First-principles data

| Formula | Symmetry | Case | Functional | Remark | Lowest resonant phonon-scattering frequency (sharp or broad, from the scattering phase shifts) [THz] |
|---|---|---|---|---|---|
| 3C-silicon carbide | - | Zn_i center, q = +2 | r2SCAN + T-matrix | not checked against measurements; the defect's scattering is probably a little low; a charged defect's resonance can depend on the cell's size | 5.3 |
| rutile GeO2 | P42/mnm | N on O's site, neutral, 1 unpaired electron | r2SCAN + T-matrix | not checked against measurements; leaves out scattering by the defect's spin or reorientation | 11 |
| indium gallium zinc oxide (ZnInGaO4) | R3m | Pt_In center, ordered cell, defect charge +1 | PBEsol (partly with r2SCAN force constants) + T-matrix | not checked against measurements; the defect's scattering is probably a little low; a charged defect's resonance can depend on the cell's size; the real, disordered material conducts heat much less well | 2.4 |
| diamond cubic silicon | Fd-3m | Ru_i center, neutral charge state, spin magnetic moment 2 μB | PBEsol (partly with r2SCAN force constants) + T-matrix | not checked against measurements; leaves out scattering by the defect's spin or reorientation; from a small supercell, whose images affect the defect strongly | 4.4 |
| carbon (C) | Fd-3m | Mo_C center, charge state -1, 1 unpaired electron | r2SCAN + T-matrix | not checked against measurements; leaves out scattering by the defect's spin or reorientation; rough, as its electronic state depends on the k-points; the force constants are rough | 5.3 |
| c-indium oxide | - | Sr_In center, In site with S6 symmetry, charge state -1 | r2SCAN + T-matrix | not checked against measurements; the defect's scattering is probably a little low; a charged defect's resonance can depend on the cell's size | 1.9 |